Computed values

- cobalt (P6_3/mmc), free-standing 0.79 nm thick (0001) film, 4 layers of atoms, upper face decorated with ordered fluorine adatoms at an areal density of 9.6 nm⁻²: r2SCAN on rescaled PBEsol geometries (remark: not checked against measurements) E_ads per F atom (vs. ½ F2, negative = exothermic, ZPE excluded) -3.51 eV
- Rh (Fm-3m), free-standing 1.21 nm thick (110) film, 9 atomic layers, with 9.8 F atoms/nm² adsorbed in an ordered layer on the top face: RPBE on rescaled r2SCAN geometries (remark: not checked against measurements) E_ads per F atom (vs. ½ F2, negative = exothermic, ZPE excluded) -2.33 eV
- Ru (P63/mmc), free-standing 1.17 nm thick (10-10) film, 10 atomic layers, both faces Ru-terminated and cut 0.78 Å above the next layer, with 8.7 F atoms/nm² adsorbed in an ordered layer on the top face: PBEsol on rescaled r2SCAN geometries (remark: not checked against measurements) E_ads per F atom (vs. ½ F2, negative = exothermic, ZPE excluded) -3.12 eV